DFT results

formula  space group  case  functional  remark  result
amorphous Si3N4 surface with 4.3 NH2 nm⁻² and 4.3 NH nm⁻²  -  reaction C7H5O2* + H* → PhCOOH at a full inhibitor layer of benzoic acid (bound by PhCOOH + NH2* → C7H5O2* + NH3; 4.3 per nm²), A = 1.16 nm² per cell  optB88-vdW//r2SCAN+rVV10  r2SCAN+rVV10 missed its lab check on layers' densities and losses; its edge-sharing tetrahedra may be unusually reactive; one patch of a glass that a learned potential made; other bonds change too; the slab has a lower form  reaction energy excluding product desorption 2.27 eV; reaction energy after desorption of the gaseous product 3.58 eV; gaseous product desorption energy 1.32 eV
the gas-phase dissociative electron attachment e⁻ + GaMe(iPr) → Ga(iPr) + CH3⁻  -  -  B2GP-PLYP-D3(BJ)//ωB97X-D3(BJ)  not checked against measurements  thermodynamic threshold (T = 0 K) 1.46 eV
the reaction CH2CH* + O* → CH2C* + OH* on Ru(10-15)  -  -  rev-vdW-DF2  this method missed its lab check  reaction barrier referenced to the separately adsorbed reactants 1.35 eV
dissociative ionization of gaseous TaH2F3 into TaHF3 + H⁺ + 2 e⁻ by electron impact  -  -  B2GP-PLYP-D3(BJ)//ωB97X-D3(BJ)  not checked against measurements  thermodynamic threshold (T = 0 K) 16.35 eV
an adlayer of Al(CH3) on Rh(111)  -  1.01 nm² cell  RPBE//rev-vdW-DF2  not checked against measurements  average formation energy per adsorbate at a coverage of 9.9 nm⁻², relative to bulk Al and gas-phase CH4 and H2 -0.43 eV; average formation energy per adsorbate at a coverage of 11.9 nm⁻², relative to bulk Al and gas-phase CH4 and H2 0.19 eV
clean m-HfO2(-111)  -  F atom (bonded to Mo; F-Mo 1.84 Å) of intact adsorbed MoF6, adsorption density 0.76 nm⁻²  r2SCAN ΔSCF on r2SCAN+rVV10 geometries  not checked against measurements; at best metastable, as a reacted form is lower; less sure, as electrons probably drifted into a level that the hole pulls down  F 1s core-electron binding energy shift (ΔCEBE) relative to F bound to Mo in an isolated MoF6 molecule -2.82 eV; core-hole screening part of the F 1s CLS relative to F bonded to Mo in an isolated MoF6 molecule -1.70 eV
the aqueous oxidation of the Ge-Si bond of Ge(SiH3)(OH)2-SiH3 (a cluster model of SiGe) by HO2⁻  -  6 further explicit waters, etchant at 1 mol/L, multistep oxidation  ωB97M-V/C-PCM//B3LYP-D4  this method missed its lab check; ωB97M-V's barriers for Ge and SiGe are far above those from measured etch rates  ΔG‡(25 °C, largest rise from reactants or any earlier minimum) 10.3 kJ/mol; log10 of the per-bond transition state theory rate in s⁻¹ at 25 °C in 1 M etchant 11.0
ZnInGaO4  R3m  Er on Zn's site, ordered model, charge +1  hybrid DFT (HSE06)  its small supercell probably lowers the symmetry  Er–O distance to the 3 nearest O neighbors 2.11 Å; Er–O bond-stretching force constant (3 nearest O neighbours) 10.8 eV/Å²; Er–O distance (4th nearest O atom) 2.11 Å; bond-stretching force constant k between Er and its 4th closest O atom 9.7 eV/Å²; Er–O distance (5th nearest O atom) 2.38 Å; bond-stretching force constant k between Er and its 5th closest O atom 1.3 eV/Å²
gas-phase dissociative ionization e⁻ + AsH2(SMe) → AsH2 + SMe⁺ + 2 e⁻  -  -  r2SCAN-D4//ωB97X-D3(BJ)  not checked against measurements  thermodynamic threshold (T = 0 K) 11.44 eV
interstitial H in amorphous In-Ga-Zn oxide (In:Ga:Zn = 1:1:2)  -  162-atom sample no. 7  DFT (r2SCAN)  a learned potential made the glass; not checked against measurements; the RPA puts such levels lower in energy; corrected for the glass's own relaxation  +1/-1 charge-state transition level measured downward from the CBM (each charge at its preferred site, non-hydride configurations excluded at -1) -0.95 eV; E_C − ε(+1/-1) with each charge state at its lowest-energy site -0.73 eV
gas-phase dissociation Et2S2⁻ → CH3CH2S⁻ + CH3CH2S  -  parent molecule: diethyl disulfide  ωB97M-V//ωB97X-D3(BJ)  not checked against measurements  E_diss at 0 K 1.06 eV
SiO2  P3121, No. 152  α-quartz polymorph, unconfined uniaxial compression parallel to [0001]  DFT (r2SCAN)  -  transverse strain along [2-1-10] at 12% compressive strain 4.1 %
Ga,F-codoped polar orthorhombic Hf0.5Zr0.5O2 (Pca2₁) with Ga on 6.25% of cation sites and F on 3.12% of anion sites  -  cell and ions relaxed to zero stress, single Hf15Zr15Ga2O62F2 SQS cell  DFT (LDA)  -  mean strain-clamped static permittivity, electronic plus ionic 23.0; static relative permittivity ε_r along the long axis a at constant strain 20.5; ε_b at fixed strain (static) 24.4; ε_cc(0) at fixed strain, c being the polar axis 24.0
α-Al2O3  R-3c  Ge on Al's site next to interstitial H, charge -1, spin 1/2, about C3 symmetry, nucleus: Ge with 1 H at 1.48 Å and 3 O at 1.95 Å, part of the defect and with the most spin  DD-PBE0 on HSE06 geometries  the isotropic part lacks core polarization  isotropic component of the germanium-73 hyperfine tensor -1211 MHz; uniaxial part (A∥ − A_iso)/2 of the Ge-73 hyperfine tensor -16.9 MHz
the Σ19 (331)[1-10] symmetric tilt grain boundary in fcc Ag  -  -  DFT (r2SCAN)  not checked against measurements  separation work with plain, relaxed crystal surfaces as the final state 1.62 J m-2; single-crystal cleavage work parallel to the boundary planes 2.11 J m-2
nitrogen vacancy near the Si3N4/Si(111) interface  -  3.6 Å from interface 2 in a-Si3N4, coordinated by 3 Si  HISS  one site in one model; shallow levels aren't counted; includes a wider rearrangement of the stack; its rebonding leaves an atom further out short of a bond  equilibrium trap charge state with E_F at E_v of Si 3 e; thermodynamically stable charge state for E_F at the Si CBM 1 e
3R-ZrCl2  R3m  -  r2SCAN+rVV10//rev-vdW-DF2  not checked against measurements  Δ_fG at T = 200 °C, harmonic, referenced to Zr(s) + Cl2(g) at p(Cl2) = 1 bar -1.736 eV/atom; Δ_fG at T = 300 °C, harmonic, referenced to Zr(s) + Cl2(g) at p(Cl2) = 1 bar -1.676 eV/atom; Δ_fG at T = 400 °C, harmonic, referenced to Zr(s) + Cl2(g) at p(Cl2) = 1 bar -1.616 eV/atom
gaseous SiH3(OtBu)  -  name: (tert-butoxy)silane  r2SCAN-D4//ωB97X-D3(BJ)  not checked against measurements  ionization energy without geometry relaxation 9.62 eV; adiabatic IE 9.18 eV
zinc-blende SiGe  F-43m  interstitial Mn, an ordered alloy, net spin 4 μB at charge +1 and 3 μB at charge 0  DD-r2SCAN  the spin is unsure; such values missed their lab check  E_rel (q = +1, from the q = 0 geometry) 0.10 eV; Huang–Rhys factor S for relaxation in charge state +1 from the geometry of charge state 0 5.7; ħω_eff, charge state q = +1, along the +1/0 configuration coordinate 17 meV; E_rel (q = 0, from the q = +1 geometry) 0.10 eV; Huang–Rhys factor S for relaxation in charge state 0 from the geometry of charge state +1 5.4; ħω_eff, charge state q = 0, along the +1/0 configuration coordinate 18 meV
Al(C2H5)3* on Al-terminated RuAl(100) precovered by C2H5* at 4.7 nm⁻²  -  in-plane cell area 1.07 nm²  optB88-vdW//rev-vdW-DF2  the same calculation in rev-vdW-DF2 missed its lab check on clean surfaces  adsorbate binding energy (negative = attractive) -0.93 eV
α-Ge  -  substitutional C complexed with the H interstitial, at the measured lattice, charge -1, C3v symmetry, local vibrational mode: the 4th highest of 4  DFT (r2SCAN)  -  harmonic vibrational wavenumber 405 cm⁻¹; harmonic frequency with the defect's H replaced by D 392 cm⁻¹; harmonic vibrational wavenumber after ¹²C → ¹³C isotopic substitution of the defect's C 391 cm⁻¹
CoSi(100) slab with Co/Si termination carrying adsorbed Co(CH3CH(CH2)NC(CH3)NCH(CH3)CH3)  -  -  rev-vdW-DF2  -  longest carbon-nitrogen bond length in the adsorbate 1.51 Å; Co–C bond length in the adsorbate 2.08 Å
supported Ir_3 cluster on bare α-MoO3(010)  -  best structure from the search, no reaction with the substrate  r2SCAN+rVV10  this method missed its lab check; an atom lies within the surface  energy cost of splitting off one atom as an isolated adatom 0.66 eV
a single Co adatom on one layer of pseudomorphic Ru on Ta(110)  -  -  DFT-PBEsol  the same calculation in r2SCAN+rVV10 missed its lab check on metal adatoms; it's partly embedded in the top layer; functionals disagree on its spin; the clean slab's structure differs between functionals; the added element's arrangement is assumed  E_b of the adatom relative to the free atom (negative = bound) -5.564 eV